First-principles data

| crystal | space group | system | functional | remark | result |
|---|---|---|---|---|---|
| hydroxylated monoclinic ZrO2(-111), with 4.5 bridging OH per nm² | - | C atom (bonded to 2 O and C) of intact adsorbed tBuCOOH, coverage 0.75 per nm² | r2SCAN ΔSCF on r2SCAN+rVV10 geometries | not checked against measurements; at best metastable, as a reacted form is lower; less sure, as electrons probably drifted into a level that the hole pulls down | core-level C 1s binding-energy shift (relative to C bonded to 2 O and C in gaseous tBuCOOH) -0.83 eV; final-state (screening) part of the C 1s shift (relative to C bonded to 2 O and C in gaseous tBuCOOH) -1.58 eV |
| m-hafnia | - | defect pair of substitutional zirconium on the hafnium site and substitutional indium on the hafnium site, charge +1, spin 1, about C1 symmetry, nucleus: Zr with 7 O at 2.04 to 2.22 Å, part of the defect, 2.15 Å from the atom with the most spin | r2SCAN on HSE06 geometries | the sign means little, as η is near 1 | quadrupolar coupling constant of ⁹¹Zr -6.95 MHz |
| HfZrO4 | Pc | Sr on Hf's site, net spin 1 μB at charge -1 and 0 μB at charge -2 | HISS | one charge is never the lowest (negative U); the host also self-traps holes; such barriers missed their lab check, and real ones can be far lower | classical thermal barrier for hole capture from the 1D configuration-coordinate model, starting charge state -2 0.00 eV; Marcus activation energy for hole capture by the defect in charge state -2 0.00 eV |
| zircon (ZrSiO4) | - | substitutional aluminum on the silicon site, charge +1, spin 1, about C2 symmetry, nucleus: Al with 4 O at 1.68 to 1.79 Å, part of the defect, 1.79 Å from the atom with the most spin | r2SCAN on HSE06 geometries | a lower, rearranged state exists; the isotropic part lacks core polarization | ²⁷Al isotropic hyperfine coupling constant -21.7 MHz; axial part b of the aluminum-27 hyperfine interaction (A∥ = A_iso + 2b) 0.64 MHz |
| (001) surface of SnF4 | - | reaction Sn* + 4 F* + 2 NH3(g) → Sn vacancy + SnF4(NH3)2(g) at a top Sn atom (originally bonded to 6 F), A = 1.65 nm² per surface cell | HSE06-D3(BJ)//r2SCAN+rVV10 | not checked against measurements | energy of the overall reaction per atom removed 1.69 eV |
| Ga dangling bond (backed by two As and one O) with Ge in place of the Ga near the interface of Al2O3 on cation-terminated In0.5Ga0.5As(001) | - | 0.3 Å into In0.5Ga0.5As from its cation-terminated (001) underside, which forms interface 2 with Al2O3 | DFT-r2SCAN | one site in one model; one charge is only metastable; the same calculation in HSE06 missed its lab check | E_t − E_v (0/-1), In0.5Ga0.5As 1.60 eV |
| uncoated MgO(100) substrate | - | ordered monolayer of the amine C18H39N (R-NH2 → RNH2*, R = octadecyl), coverage 3.25 molecules nm⁻², 2 per surface cell | optB88-vdW on rev-vdW-DF2 geometries | not checked against measurements | reaction energy per molecule relative to the uncoated surface and gas-phase molecules (negative = favorable) -2.76 eV |
| the reaction Cu(hfac)(vtms)* → Cu(hfac)* + vtms* on Al-terminated θ-CuAl2(001) precovered with 13.7 H per nm² | - | 1.83 nm² cell, hfac: hexafluoroacetylacetonate, vtms: vinyltrimethylsilane, SiC5H12 | harmonic transition-state theory on rev-vdW-DF2 | this method missed its lab check on clean surfaces' barriers; the surface itself rearranges; the layer rearranges into a higher form than its reference, and a lower one may exist; it may split as it lands; the barrier may be far too high, as the path may not begin at the reactant's lowest pose; the saddle has no imaginary mode on a rigid slab; may include a further rebuilding of the surface; may be too fast, as any rise to the separated fragments isn't counted; further bonds break past the saddle | log10 of the forward rate constant in s⁻¹ at 200 °C -1.3; log10 of the forward rate constant in s⁻¹ at 300 °C 1.2; log10 of the forward rate constant in s⁻¹ at 400 °C 2.9 |
| BiSbTe3 | P2/m | substitutional barium on the antimony site, chemically ordered alloy | r2SCAN+rVV10 with HSE06 band edges | this method missed its lab check | most positive stable charge state 0.00 e; lowest value of q among the stable charge states -1 e |
| cubic yttria | - | defect pair of substitutional nitrogen on the oxygen site and substitutional nitrogen on the oxygen site, charge +2, spin 1, about C2 symmetry, nucleus: Y with 5 O at 2.17 to 2.28 Å and 1 N at 2.56 Å, 2.56 Å from the atom with the most spin, mean of 4 alike | PBEsol on HSE06 geometries | - | spin density integrated over the atom's Voronoi cell 0.032 electrons |
| In-substituted wurtzite Zn0.67Mg0.33O (cation-site fraction 4.17%) with compensating cation vacancies (cation-site fraction 2.08%) | - | fully relaxed, one Zn29Mg16In2O48 SQS, uniform switching through the layered hexagonal (P6_3/mmc) structure | DFT-r2SCAN | the same calculation in r2SCAN+rVV10 missed its lab check; real films switch at far lower fields | E_c,int from the path's maximum slope, forward direction 9.4 MV/cm; ideal coercive field from the steepest point of the switching energy profile, backward 8.1 MV/cm |
| 4H-silicon carbide | - | defect pair of oxygen in an interstitial position and substitutional titanium on the silicon site, 4H polytype, charge +1, spin 1/2, on the quasi-cubic site of Si, about Cs symmetry, nucleus: O with 1 C at 1.37 Å, 1 Si at 1.69 Å and 1 Ti at 1.93 Å, part of the defect, 1.37 Å from the atom with the most spin | DFT-HSE06 | - | isotropic ¹⁷O HFCC -5.43 MHz; A_dip(¹⁷O) (A∥ = A_iso + 2A_dip) -11.7 MHz; ¹⁷O quadrupolar coupling constant C_Q 9.01 MHz; EFG asymmetry parameter η 0.64; spin density integrated over the atom's Voronoi cell 0.068 electrons; s-orbital spin population in the atom's PAW sphere 0.001 electrons |
| amorphous Si2N2O with 1.7 NH2, 3.4 OH and 3.4 NH per nm² | - | etch step (*N)(*O)2Si(NH2) + H2O(g) → (*O)2Si(NH2)(OH) + *NH (H2O breaking the Si-N back bond), at the Si that starts bonded to O at 1.63, O at 1.64, N at 1.71 and N at 1.72 Å, whose 1.72 Å bond breaks, 1.18 nm² cell | HSE06-D3(BJ)//r2SCAN+rVV10 | one patch of a glass that a learned potential made; one site of one small amorphous model; the surface is metastable, as it has a lower form | calculated electronic gap of the starting thin slab model, counting surface states 5.19 eV; energy of the highest occupied state of the initial slab, referenced to vacuum -6.25 eV; slab LUMO energy vs. vacuum before the reaction step -1.06 eV |
| monolayer of MoS2 | - | one impact of a neutral 50 eV Ar atom, incident at 55° from the normal, on a line that passes 1.18 Å from S at the top and 1.53 Å from S at the top, slab at 0 K, depths below the host's highest atom, negative above it | r2SCAN molecular dynamics | one trajectory, not a mean | projectile–nearest-atom separation at 0.8 fs 3.73 Å; projectile–nearest-atom separation at 5 fs 3.36 Å; projectile–nearest-atom separation at 9.2 fs 3.10 Å; projectile–nearest-atom separation at 13.4 fs 2.96 Å; projectile–nearest-atom separation at 17.6 fs 2.41 Å; projectile–nearest-atom separation at 21.9 fs 1.91 Å |
| clean α-Al2O3(0001) | - | reaction AlCl3(DME)* + 3 H* (on O) → Al vacancy holding 3 H + AlCl3(DME)(g) (DME = 1,2-dimethoxyethane) at a top Al atom (originally bonded to 3 O), A = 1.37 nm² per surface cell | HSE06-D3(BJ)//r2SCAN+rVV10 | not checked against measurements; a state may be metastable | energy required for desorption of the etch product 3.80 eV |
| amorphous In-Ga oxide (In:Ga = 2:1) | - | O atom (bonded to 2 In and 2 Ga; 4.00 Å from the defect) at interstitial H (charge -1; as H on metal; nearest metals Ga at 1.5 Å, In at 2.5 Å, Ga at 2.6 Å, Ga at 3.1 Å and In at 3.4 Å) | DFT-r2SCAN | not checked against measurements; a learned potential made the glass; usually not the lowest form at this charge; includes a lasting rearrangement of the glass; without the cell's charged background, about 0.2 eV higher per unit of positive charge; with the core hole its sign may differ | O 1s BE shift (initial state only) vs. mean O BE of the defect-free film 0.35 eV; initial-state O 1s core-level binding energy shift relative to the same atom in the defect-free structure -0.06 eV |
| COOH adsorbed on Mo(321) precovered with 2.7 CH2CHCH2 per nm² | - | 1.11 nm² cell | optB88-vdW//rev-vdW-DF2 | the same calculation in rev-vdW-DF2 missed its lab check on clean surfaces | E_form (ref. H2O(g), CH4(g), H2(g)) 0.39 eV; adsorption energy penalty vs. the clean surface (positive = weaker binding) 0.07 eV |
| HNMe2 adsorbed on α-cristobalite SiO2(101) with 4.9 Cl per nm² | - | coverage 0.61 per nm², intact | RPBE-D3//r2SCAN+rVV10 | not checked against measurements | binding energy to the surface (negative if bound) -0.29 eV |
| HCHO adsorbed on Al-terminated Ni2Al3(10-11) | - | - | rev-vdW-DF2 | - | ΔE_ZPE,ads 0.08 eV; net charge of the adsorbed species by Bader analysis -1.61 e; adsorbate-induced work function change, one adsorbate per 1.21 nm² 0.02 eV; ω_max of the adsorbate (harmonic) 2969 cm^-1 |
| amorphous In-Ga-Zn oxide (In:Ga:Zn = 2:3:1) | - | In atom (bonded to 6 O; 3.92 Å from the defect) at an O vacancy with one H 2.9 Å away (charge -1; as H on metal; the missing O was bonded to 2 In and 2 Ga; the metals nearest to the vacant site are Zn at 0.9 Å, In at 2.2 Å, In at 2.4 Å, Ga at 2.6 Å and Zn at 3.4 Å) | DFT-r2SCAN | not checked against measurements; a learned potential made the glass; metals trap two of the electrons, and in HSE06 such forms are almost never as stable as charge +1; without the cell's charged background, about 0.2 eV higher per unit of positive charge; with the core hole its sign may differ | In 1s BE shift (initial state only) vs. mean In BE of the defect-free film 0.14 eV; initial-state In 1s core-level binding energy shift relative to the same atom in the defect-free structure -0.36 eV |
| β-phase Si3N4 (0001) surface with areal densities of 6.0 NH2/nm² and 6.0 NH/nm² | - | band of the rock of NH2 bonded to Si (mixed with the wag of NH2 bonded to Hf and Si; the higher in wavenumber of 2 such; 2 modes per cell) at the reacting site after the step N-H* + HfBr4 → N-HfBr3* + HBr, A_cell = 1.5 nm² | r2SCAN+rVV10 | the product may have lower forms | fraction of the band's vibrational character from the assigned motion 59 % |
| clean (111) surface of rhodium | - | I atom (in I3Ti; bonded to Ti, and to Rh of the surface) of reacted TiI4 (split into I3Ti (on Rh) and I (on Rh)), surface coverage 1.01 nm⁻² | PBEsol ΔSCF on r2SCAN+rVV10 geometries | not checked against measurements; other products may be lower | core-level I 3d5/2 binding-energy shift (relative to I bonded to Ti in gaseous titanium tetraiodide, after adding the adsorbate-free surface's work function) -1.37 eV |
| indium(III) phosphide | - | gallium in an interstitial position, lowest-energy structure on the migration pathway | DFT-PBEsol | the same calculation in r2SCAN missed its lab check | diagonal component of the isotropic elastic dipole tensor, P_11 = P_22 = P_33 (charge state +3, E_F at VBM, positive for lattice expansion) 10.9 eV |
| amorphous oxide of Ga and Zn in the atomic ratio 1:1 | - | H atom (neighbours Ga at 1.56 Å (which has 3 O); nearest O at 2.78 and 2.80 Å) at an O vacancy holding one H (charge -1; as H on metal; the missing O was bonded to 1 Ga and 3 Zn; nearest metals Ga at 1.8 Å, Zn at 2.6 Å, Zn at 2.6 Å, Zn at 2.7 Å and Ga at 2.8 Å) | DFT-r2SCAN | such values missed their lab check, which had only other elements; a learned potential made the glass; metals trap two of the electrons; includes a lasting rearrangement of the glass | ²H C_Q 0.074 MHz; EFG asymmetry parameter η 0.02 |
| Sb_Ni in a-Ni50Zr50 | - | mean across local environments, one per site | DFT-r2SCAN | not checked against measurements; a learned potential made the glass; only 2 sites gave a value | substitution energy relative to bulk Sb and bulk Ni -0.26 eV |
| the second transition state in the aqueous cleavage of the Si-N bond of SiCl(OH)2-NHSiH3 (a cluster model of nitride with leftover Cl) by HF with H3PO4 | - | 3 further explicit waters, etchant at 1 mol/L, its parts already together, associative path; at this point: H transfer | ωB97M-V/SMD//B3LYP-D4 | - | WBI(Si–N_leaving) 0.64; intrinsic atomic orbital partial charge on the central silicon atom 1.74 e; IAO atomic charge on the departing N atom -1.08 e |
| amorphous oxide of In and Ga in the atomic ratio 1:5 | - | Ga atom (bonded to 4 O; to 5 O without the defect; 3.83 Å from the defect) at interstitial H (charge -1; as a hydroxyl; nearest metals Ga at 2.3 Å, Ga at 2.5 Å, Ga at 2.6 Å, Ga at 2.7 Å and Ga at 2.7 Å) | DFT-r2SCAN | not checked against measurements; a learned potential made the glass; metals trap two of the electrons, and in HSE06 such forms are almost never as stable as charge +1; includes a lasting rearrangement of the glass; without the cell's charged background, about 0.2 eV higher per unit of positive charge; with the core hole its sign may differ | Ga 1s BE shift (initial state only) vs. mean Ga BE of the defect-free film 0.25 eV; initial-state Ga 1s core-level binding energy shift relative to the same atom in the defect-free structure 0.36 eV |
| gaseous GeMe3(acac) | - | name: (acetylacetonato)trimethylgermane | G0W0@ωB97X-D3(BJ)//ωB97X-D3(BJ) | - | E_B of occupied level 7 (numbered from the HOMO, degenerate levels grouped) 12.8 eV; E_B of occupied level 8 (numbered from the HOMO, degenerate levels grouped) 13.2 eV; E_B of occupied level 9 (numbered from the HOMO, degenerate levels grouped) 13.5 eV; E_B of occupied level 10 (numbered from the HOMO, degenerate levels grouped) 13.6 eV; E_B of occupied level 11 (numbered from the HOMO, degenerate levels grouped) 13.9 eV; E_B of occupied level 12 (numbered from the HOMO, degenerate levels grouped) 14.3 eV |
| In-Ga-Zn oxide (amorphous, 1:2:1 metal atomic ratio) | - | In atom (bonded to 5 O and 1 H; to 6 O without the defect; 1.99 Å from the defect) at an O vacancy holding two H (charge +2; as one H on metal and a hydroxyl; the missing O was bonded to 2 In, 1 Ga and 1 Zn; nearest metals Zn at 2.0 Å, In at 2.2 Å, In at 2.3 Å, Ga at 2.5 Å and In at 3.4 Å) | HSE06 on r2SCAN geometries | such values missed their lab check, which had only other elements; a learned potential made the glass | C_Q (e²qQ/h) of ¹¹⁵In 172 MHz |
| Sr,Nb-codoped polar orthorhombic Hf0.5Zr0.5O2 (Pca2₁) with 6.25% Sr and 12.5% Nb on the cation sites | - | zero external stress, single Hf13Zr13Nb4Sr2O64 SQS cell, lowest-lying free (unconstrained) switching path found, 32-f.u. cell | HSE06 on r2SCAN+rVV10 geometries | - | calculated VBM–CBM gap (at the transition state) 4.59 eV |
| bare AlN (10-10) substrate | - | W atom (in C6O5W; bonded to 6 C, and to Al of the surface) of reacted W(CO)6 (split into C6O5W (on Al and N) and O (on Al)), surface coverage 1.08 nm⁻² | r2SCAN on r2SCAN+rVV10 geometries | other products may be lower | Bader atomic charge q(W) in the electronic ground state 1.54 e; atoms-in-molecules (AIM) charge on W with the core vacancy present and its charge counted 1.24 e; number of electrons gained by the adsorbate on core-hole formation from Bader analysis, which overestimates the charge transfer 0.31 |
| wet-etch step in which aqueous HF2⁻ breaks the Nb-O bond of the Nb2O5 cluster model NbO(OH)2-ONbO(OH)2 | - | plus 3 explicit H2O, etchant conc. 1 M, route beginning with attachment of the incoming group to the metal | r2SCAN-D4/SMD//B3LYP-D4 | this method missed its lab check; rough, as its top isn't a saddle; the metal has fewer neighbors than in many solids, so may react far more easily than its film; the metal may hold too few waters; ωB97M-V's barriers on metals are below measured ones; forms with a further bridge, which can be much lower, were left out | effective activation Gibbs energy at 25 °C (maximum rise above the lowest preceding minimum, reactants included) 50.7 kJ/mol; log10 of the reaction rate per bond in 1/s from the Eyring equation at 25 °C with 1 M etchant 3.9 |